{"formula": "HfNbW2C4", "sg": "Pmm2", "xc": "GGA-PBEsol", "compression modulus [GPa]": 335}
{"formula": "BaRh3Al2", "sg": "P6/mmm", "xc": "r2SCAN+SOC", "formation energy per atom [eV atom⁻¹]": -0.73}
{"formula": "AgSnSb", "sg": "F-43m", "case": "ε_[001] = +0.75%, uniaxial", "xc": "r²SCAN", "wavenumber of the lowest-lying optical phonon at the Brillouin zone centre (negative if imaginary) [cm-1]": 37.74}
{"formula": "In2Al2NP3", "sg": "Amm2", "case": "-4.5% (001) biaxial strain", "xc": "GGA-PBEsol", "atomic volume [A^3/atom]": 19.1}
{"formula": "Ga3Bi3TeSe5", "sg": "Cm", "xc": "GGA-PBEsol", "Hill-averaged shear modulus GH [GPa]": 30.22, "Young's modulus E in the Hill approximation [GPa]": 73.42, "maximum zone-centre phonon frequency ω_max of the modelled cell [cm-1]": 134.0, "E_mix (ref. GaBiTe2 and GaBiSe2, both R-3m) [meV/atom]": 7.109, "Poisson's ratio νH in the Hill approximation": 0.215, "longitudinal acoustic velocity (polycrystalline average) [km/s]": 3.379}
{"formula": "MgIn2SnAs4", "sg": "I-42m", "case": "at 0.5 GPa", "xc": "PBEsol+D3(BJ)", "atomic volume [A^3/atom]": 26.7}
{"formula": "LiAlTe2", "sg": "P-3m1", "xc": "PET-MAD-S 1.6 (machine-learned potential)", "atomic volume [A^3/atom]": 24.4}
{"formula": "YScO3", "sg": "P6_3/mmc", "xc": "WC", "remark": "doubtful: it includes the strain energy of another functional's geometry", "ΔE (vs. Pnma phase) [meV/atom]": 22.72}
{"formula": "Hf2ZrTi3N6", "sg": "C2/m", "case": "-0.8% uniaxial strain along [100]", "xc": "r2SCAN+SOC", "atomic volume [A^3/atom]": 10.6}
{"formula": "SrMgPtGe2", "sg": "I-4m2", "case": "+2.25% (001) biaxial strain", "xc": "BEEF-vdW", "atomic volume [A^3/atom]": 21.9}
{"formula": "GaGeP", "sg": "P3m1", "case": "+3% shear strain between [0001] and [11-20]", "xc": "GGA-PBEsol", "wavenumber of the lowest-lying optical phonon at the Brillouin zone centre (negative if imaginary) [cm-1]": 59.90}
{"formula": "TaMoC2", "sg": "P-6", "xc": "SCAN", "near-Fermi-level density of states (DOS, window half-width ≈ 0.4 eV) [states/eV per atom]": 0.365}
{"formula": "HfCl2IBr", "sg": "Pc", "xc": "PET-OMat-S+D3(BJ) (machine-learned potential)", "formation energy per atom [eV atom⁻¹]": -1.80}
{"formula": "GaAl2BN4", "sg": "I-42m", "xc": "r²SCAN", "electron band mass [mₑ]": 0.39}
{"formula": "BaSe2O6", "sg": "R3", "xc": "optB86b-vdW", "electron band mass [mₑ]": 1.55}
{"formula": "HfAu", "sg": "P4/nmm", "case": "same cell size and shape as TaAu", "xc": "GGA-PBEsol", "remark": "doubtful", "average band velocity magnitude at EF [10⁵ m/s]": 3.927}